crystal, system, functional, remark, result
"Zn/Si co-substituted Al0.67Sc0.33N in the layered hexagonal phase, kept flat, with cation-site fractions of 4.17% and 4.17%, respectively", "cell and ions relaxed to zero stress, single Al28Sc16Si2Zn2N48 SQS cell", r²SCAN+rVV10, -, effective coordination number of Zn 4.2; mean bond length around Zn 2.073 angstrom; effective coordination number of N 4.5; mean bond length around N 2.005 angstrom
crystalline silicon (Fd-3m) doped to 1.5×10²¹ cm⁻³ with substitutional magnesium (3.12 atomic percent), "neutral dopants in a periodic supercell, undoped r2SCAN lattice parameters, without SOC", HSE06 on r²SCAN geometries, not checked against measurements; its carriers are neither clearly free nor bound, "CBM energy of the doped crystal relative to the pristine CBM, after alignment at the host cores 0.126 eV; remaining spectral weight at the bottom of the conduction band 93 %; magnesium character of the conduction band edge 1.3 %"
(2×1) Si(100) with one hydrogen atom chemisorbed on each atom of the surface dimers, "etch step (*Si)2(*SiH)Si• + HBr(g) → (*Si)2(*SiH)SiBr + H(g) (the dangling bond taking Br from HBr), 1.18 nm² supercell", r²SCAN+rVV10, -, newly formed Si–Br bond distance in the product state 2.25 angstrom
(110) RuAl with 9.0 F nm⁻² on its terrace, "etch step *RuF3 + *F → RuF4(g) (the Ru is an adatom, and takes F from the terrace), surface unit cell of 1.00 nm²", rev-vdW-DF2//r²SCAN+rVV10, not checked against measurements; includes a rearrangement of the surface; its electronic state is in doubt; other bonds change too; r2SCAN+rVV10's magnetism here may be an artefact; the open-shell product is less sure, ΔE_des of the gaseous product 4.02 eV
amorphous phase of In-Ga-Zn-O with 3:1:2 cation stoichiometry, "O atom (of a hydroxyl; neighbours Ga at 1.92 Å (which has 4 O), In at 2.24 Å (5 O), In at 2.27 Å (6 O); H at 1.041 Å; 1.04 Å from the defect) at interstitial H (charge -1; as a hydroxyl; nearest metals Ga at 2.3 Å, Zn at 2.5 Å, In at 2.6 Å, In at 2.8 Å and Zn at 2.8 Å)", HSE06 on r²SCAN geometries, "such values missed their lab check; a learned potential made the glass; it may ionize in a larger cell; metals trap two of the electrons, and in HSE06 such forms are almost never as stable as charge +1", ¹⁷O NMR quadrupolar coupling parameter C_Q -2.92 MHz; quadrupole asymmetry parameter η 0.83
dissociation of adsorbed HfH(NH2)Cl into adsorbed Hf(NH2)Cl and H on the Hf/N-terminated HfN(100) surface, -, optB88-vdW//rev-vdW-DF2, this method puts whole depositions too far uphill, "reaction energy E_rxn, non-interacting separate adsorbates 0.30 eV"
amorphous In-Ga-Zn oxide (In:Ga:Zn = 1:3:2), "O atom (bonded to 1 Ga and 3 Zn; 3.06 Å from the defect) at interstitial H (charge -1; as a hydroxyl; nearest metals Ga at 2.3 Å, Zn at 2.4 Å, Zn at 2.7 Å, In at 2.8 Å and Ga at 2.8 Å)", HSE06 on r²SCAN geometries, "such values missed their lab check; a learned potential made the glass; metals trap two of the electrons, and in HSE06 such forms are almost never as stable as charge +1; includes a lasting rearrangement of the glass", ¹⁷O NMR quadrupolar coupling parameter C_Q 2.20 MHz
c-BN, "C replacing N paired with C replacing N, energetically preferred configuration in each charge state", DD-r²SCAN, not checked against measurements, "relaxation volume ΔV_rel of the 0 charge state 3.6 Å^3; biaxial strain coefficient of the defect formation energy ((001) plane, tensile positive), lowest value over all orientations, charge state 0 -234 meV/%; (dE_f/dε_∥)_max over orientations, (001) biaxial strain, tension positive, q = 0 37 meV/%; strain derivative of the defect formation energy for uniaxial stress along [110] (tensile strain positive), charge state 0, minimum over defect orientations -118 meV/%; highest slope of formation energy vs. tensile strain among defect orientations, uniaxial stress along [110], charge 0 142 meV/%"
dicobalt hexacarbonyl tert-butylacetylene adsorbed on amorphous HfO2 with 6.7 F per nm², "intact molecule, surface coverage 0.84 nm^-2", RPBE-D3//r²SCAN+rVV10, "not checked against measurements; one small patch, and a learned potential made the glass; the surface is metastable, as it has a lower form", "adsorption energy, defined as E(adsorbate/surface) − E(surface) − E(free adsorbate) -1.05 eV"
"GaAs(100)-(2×2), ending in As dimers with one H each", "recoil ejection of H from the surface, primary knock-on atom H in the topmost position, 1 H–As bond to the slab, directed along the normal toward vacuum, 1.28 nm² cell, 0 K", r2SCAN, not checked against measurements, ΔE for removal of neutral H to infinity (all atoms frozen) 3.11 eV
vapor-phase conversion of RhCl3 to Rh(CH3C(O)O)Cl2 by protonolysis with CH3C(O)OH (byproduct HCl), -, transition-state theory with Eckart tunneling on ωB97M-V//ωB97X-D3(BJ), "this method missed its lab check on rates; a ground state's spin is unsure; needs a change of spin, so may be far slower; overstated, as the saddle lies below the reactants", log10 of the HPL rate coefficient (cm³ molecule⁻¹ s⁻¹) on the singlet PES at 100 °C -10.6; log10 of the HPL rate coefficient (cm³ molecule⁻¹ s⁻¹) on the singlet PES at 200 °C -11.5; log10 of the HPL rate coefficient (cm³ molecule⁻¹ s⁻¹) on the singlet PES at 300 °C -12.1; log10 of the HPL rate coefficient (cm³ molecule⁻¹ s⁻¹) on the singlet PES at 400 °C -12.5
"fluorinated MgO(111), with 13.1 bridging F per nm², after adsorbing 4.4 HF per nm²", "removal of one surface atom as MgF2(g), 0.92 nm² cell", RPBE//r²SCAN+rVV10, "not checked against measurements; a rebuilt layer, which a real surface needn't reach; an upper bound", "energy of removal at the most favourable site found, using surface ligands where any are needed 3.92 eV"
Bi atom inserted into amorphous W36Si14N50, "geometry-optimized from the largest cavities, site average", r2SCAN, this method missed its lab check; a learned potential made the glass; a lower path may be missing; the glass settled further at some sites; single hops understate the barrier to diffusion, lowest barrier for a single hop 2.34 eV
amorphous phase of In-Ga-Zn-O with 2:3:1 cation stoichiometry, "O atom (neighbours Ga at 1.86 Å (which has 4 O), In at 2.05 Å (5 O), Ga at 2.23 Å (5 O)), non-defective cell, melt-quench realization 6", LAK ΔSCF on r²SCAN geometries, not checked against measurements; a learned potential made the glass, oxygen 1s core-level binding energy minus its mean value in the film without defects 0.13 eV
layer of atomic O on the Si-terminated MnP-type RhSi(011) surface, "b < a < c convention, O loading 5.1 atoms/nm²", BEEF-vdW on rescaled rev-vdW-DF2 geometries, "the same calculation in rev-vdW-DF2 missed its lab check on pure metals; metastable, as a structure with a displaced host atom lies lower", "integral adsorption energy per O atom relative to gaseous H2O − H2, negative if exothermic -0.09 eV"
"Si-rich hydrogenated amorphous silicon nitride (a-SiN:H, 13 at.% H, Si52N56H16 supercell)", "reaction Si-H + NH3 → Si-NH2 + H2 of one molecule with one Si-H bond, at one 1.48 Å bond picked as typical, with the attacked Si bonded to H at 1.48, N at 1.75, N at 1.76 and Si at 2.25 Å, and the leaving H to 1 Si", r²SCAN+rVV10, "barely checked against measurements; the glass is a bond-switching model; probably about 0.2 eV too low, to judge by coupled cluster on molecules", barrier height ΔE‡ relative to the infinitely separated molecule and glass 1.32 eV; activation barrier ΔE‡ referenced to the molecule's most stable precursor state at the bond 1.73 eV